Computed values

DFT (PBEsol) gives the band of the antisymmetric Si-O stretch of O bonded to two Si (the 3rd highest in wavenumber of 3 such; one mode per cell) on trimethylsilylated amorphous SiO2 (2.1 OSiMe3 nm⁻², 2.1 OH nm⁻²) (1.5 nm² cell) (remark: not checked against measurements; one small patch, and a learned potential made the glass; rough, from few k-points) an in-plane IR intensity per cell (x + y) of 280 km/mol. r²SCAN+rVV10 gives the band of the Al-Cl stretch of Cl bonded to Al (one mode per cell) at the reacting site after the step HfCl4 → HfCl3* + Cl* on adsorbate-free Al(111) (1.1 nm² cell) (remark: not checked against measurements; the product may have lower forms) an IR band intensity per simulation cell (electric field along the surface normal) of 12 km/mol. DFT (PBEsol) gives the band of the Sn-Si stretch of SiH2 bonded to Cl and Sn (one mode per cell) at the reacting site after the step SiH2Cl2(g) → SiH2Cl* + Cl* (at the two atoms of one dimer (bare Si and bare Sn)) on Si(001)-2×1 with all other surface sites capped by H (2.4 nm² cell) (remark: not checked against measurements; the product may have lower forms) an IR band intensity per simulation cell (electric field along the surface normal) of 0.0 km/mol. r²SCAN+rVV10 predicts that the band of the Ge-H stretch of GeH bonded to three Ge (one mode per cell) at the reacting site after the step O-H* + MoO2Cl2 → O-MoO2Cl* + HCl on Ge(100)-(2×1) with coadsorbed OH and H (one pair per dimer, all OH along one edge of the dimer row) (1.3 nm² cell) (remark: not checked against measurements; this method's intensities are noisy on Si and Ge, and weak ones by twofold or more; the product may have lower forms) has an IR band intensity per simulation cell (electric field along the surface normal) of 4.5 km/mol. rev-vdW-DF2 gives the band of the bend of OH bonded to two Al (the 3rd highest in wavenumber of 3 such; one mode per cell) at the reacting site before the step O-H* + SiCl4 → O-SiCl3* + HCl on hydroxylated α-Al2O3(0001) with a bridging OH density of 15.3 nm⁻² (1.4 nm² cell) (remark: not checked against measurements; less sure, as it couples to atoms that were held) an IR band intensity per simulation cell (electric field along the surface normal) of 5.9 km/mol. rev-vdW-DF2 gives the band of the Si-N stretch of NH2 bonded to Hf and Si (mixed with the motion of the slab's own bonds; one mode per cell) at the reacting site after the step N-H* + Hf(NEtMe)4 → N-Hf(NEtMe)3* + HNEtMe on β-Si3N4(0001) with 6.0 NH2/nm² and 6.0 NH/nm² (1.5 nm² cell) (remark: not checked against measurements; the product may have lower forms) an IR band intensity per simulation cell (electric field along the surface normal) of 39 km/mol. rev-vdW-DF2 gives the band of the skeletal bend at Ti bonded to two F and four O (mixed with the symmetric Ti-F stretch of F bonded to two Ti; motion of the slab's own bonds; 3 modes per cell) on fluorinated rutile TiO2(110), with 5.2 terminal F and 5.2 bridging F per nm² (1.1 nm² cell) (remark: not checked against measurements; one of several forms of this termination; less sure, as it couples to atoms that were held) an IR band intensity per simulation cell (electric field along the surface normal) of 61 km/mol. DFT (PBEsol) predicts that the band of the Mo-O stretch of O bonded to Mo (mixed with the bend of NH bonded to Al and Mo; the higher in wavenumber of 2 such; one mode per cell) at the reacting site after the step N-H* + MoO2Cl2 → N-MoO2Cl* + HCl on NH2/H-terminated AlN(10-10) (one NH2 on each surface Al, one H on each surface N) (0.9 nm² cell) (remark: not checked against measurements; the product may have lower forms) has an IR band intensity per simulation cell (electric field along the surface normal) of 0.9 km/mol. DFT (PBEsol) predicts that the band of the Ge-H stretch of GeH bonded to Ge and two Si (2 modes per cell) on (2×1)-reconstructed Si0.5Ge0.5(100) surface with each dimer atom capped by a single H (1.2 nm² cell) (remark: not checked against measurements; one random arrangement of the alloy) has an IR band intensity per simulation cell (electric field along the surface normal) of 24 km/mol. DFT (PBEsol) gives the band of the symmetric Ti-O stretch of O bonded to three Ti (mixed with the motion of the slab's own bonds; the 2nd highest in wavenumber of 3 such; 11 modes per cell) on TiN(111), with a full layer of O in the places of the next N (0.9 nm² cell) (remark: not checked against measurements; an idealized termination) an IR band intensity per simulation cell (electric field along the surface normal) of 0.0 km/mol. r²SCAN+rVV10 predicts that the band of the up-and-down vibration of H bonded to three Ru (one mode per cell) at the reacting site before the step Cl* + H* → HCl (earlier: HCl dissociates at a bond to H) on adsorbate-free Ru(0001) (1.0 nm² cell) (remark: not checked against measurements) has an IR band intensity per simulation cell (electric field along the surface normal) of 0.2 km/mol. DFT (PBEsol) gives the band of the bend of OH bonded to two Hf (the 3rd highest in wavenumber of 5 such; one mode per cell) at the reacting site after the step O-H* + HfBr4 → O-HfBr3* + HBr on hydroxylated monoclinic HfO2(-111), with 2.3 terminal OH and 2.3 bridging OH per nm² (1.3 nm² cell) (remark: not checked against measurements; the product may have lower forms) an IR band intensity per simulation cell (electric field along the surface normal) of 68 km/mol.